Pt3AuZn4 [P4/mmm] (+1.5% uniaxial strain along [100]) was studied in AM05, where its density of states N(E) averaged over approximately EF ± 0.2 eV equals 0.236 states/eV per atom.
Within N12-SX, Li2PbGeS3Se [No. 9] (remark: doubtful: it includes the strain energy of another functional's geometry) is found to have a total energy minus that of the Cm configuration in which 50% of pairs are unlike of 0.360 meV/atom.
Within DFT (PBEsol), Li2PbI4 [No. 74] is found to have a V/N of 34.5 A^3/atom.
Within r2SCAN meta-GGA, Hf3NbO8 [No. 115] ((001)-plane biaxial strain: -0.75%) (remark: doubtful: the average over energy may be far from the value at the Fermi level itself, and can even change the other way) is found to have a density of states N(E) averaged over approximately EF ± 0.4 eV of 0.299 states/eV per atom.
C16H48Ge4Ga2P2 [No. 2] was studied in r2SCAN+rVV10, where its conduction-band effective mass equals 0.50 m₀.
Cs5CoSeO2 [No. 123] was studied in PBEsol+SOC, where its maximum atom-resolved spin moment equals 1.713 μ_B and its largest single-atom μ_orb (magnitude) equals 0.029 μ_B.
Sc2YAlN4 [No. 8] was studied in PET-OMAD-S+D3(BJ) (machine-learned potential), where its polycrystalline shear modulus in the Voigt-Reuss-Hill approximation equals 134.4 GPa, its Young's modulus (Voigt–Reuss–Hill average) equals 327.2 GPa, its Poisson's ratio (Voigt–Reuss–Hill average) equals 0.218, its longitudinal sound velocity vl (polycrystalline) equals 8.694 km s⁻¹, its polycrystalline transverse sound velocity equals 5.224 km s⁻¹ and its Debye temperature from elastic constants equals 772.6 K.
Within r2SCAN meta-GGA, CrWMn2Rh12 [No. 139] is found to have a V/N of 13.8 A^3/atom.
Co2PtAl3 [No. 123] was studied in DFT-LDA, where its density of states N(E) averaged over approximately EF ± 0.2 eV equals 0.354 states/eV per atom, its polycrystalline shear modulus in the Voigt-Reuss-Hill approximation equals 104.8 GPa, its Young's modulus (Voigt–Reuss–Hill average) equals 268.8 GPa, its c11 equals 374.8 GPa, its c12 equals 88.76 GPa and its c13 equals 167.1 GPa.
A nanosheet of InCl3 (using the InBr3 cell parameters) was studied in HSEsol, where its ionization potential equals 9.23 eV.
β-PbO [No. 57] (-0.8% axial strain in the [001] direction) was studied in r2SCAN+D3(BJ), where its E_strained − E_unstrained equals 0.370 meV/atom and its uniaxial tensile stress (negative in compression) equals -0.708 GPa.
Within DFT-LDA, Pt5Al6 [No. 71] is found to have a V/N of 14.7 A^3/atom.
ordered Mg0.5Cd0.5Te [No. 115] was studied in HSE06 hybrid DFT, where its calculated lowest direct bandgap equals 2.301 eV, its polycrystalline shear modulus in the Voigt-Reuss-Hill approximation equals 14.05 GPa, its Young's modulus (Voigt–Reuss–Hill average) equals 37.55 GPa, its c11 equals 61.05 GPa, its c12 equals 21.85 GPa and its c13 equals 32.32 GPa.
Within r2SCAN+rVV10, LaFe2Zn2C [No. 123] is found to have a V/N of 15.0 A^3/atom.
Ga6TeSe2S3 [P3m1] (+0.5% uniaxial strain along [1-100]) was studied in PET-OMat-S+D3(BJ) (machine-learned potential), where its V/N equals 23.8 A^3/atom.
Within DFT (PBEsol), Au2CdGeS4 [Pmn21] (+0.8% biaxial strain in the (100) plane) (remark: doubtful) is found to have a reciprocal of the direction-averaged inverse hole effective mass of 0.728 m₀.